## W4ReSi10 (I4/mmm)
r2SCAN results
average volume per atom: 13 Å3/atom

## Zr₂BeB₃ (R-3)
a learned potential, on a structure that the potential relaxed and DFT didn't results
V_MLIP (MLIP-relaxed geometry, not DFT-relaxed): 10.78 Å3/atom
formation energy from a machine-learning potential on its own relaxed structure without DFT relaxation: -0.872 eV atom⁻¹
energy relative to competing phases from a machine-learning potential, on a geometry optimized with the potential but not with DFT: 8 meV per atom

## ZrWC₂ (P6₃/mmc)
r2SCAN results
elastic shear modulus: 208 GPa
modulus of elasticity: 510 GPa

## Pd₆SiAs (Pmc2₁), (010) face
r2SCAN results
work function φ: 4.7 eV

## NiGaAl (F-43m)
r2SCAN results
mass density: 5.81 g/cm3
ΔE vs. competing phases: 82 meV per atom
atomization energy per atom: 4.09 eV atom⁻¹
total density of states (TDOS) at EF: 0.40 per eV per atom

## Ac3AlSe6 (Cmc21)
r2SCAN results
elastic shear modulus: 19 GPa
modulus of elasticity: 50 GPa

## WOs₃Ir₃ (P6₃/m), (11-20) face
r2SCAN results
work function φ: 4.8 eV

## MgZn₂Cl₆ (P-31m)
r2SCAN+rVV10 results
average volume per atom: 21 Å3/atom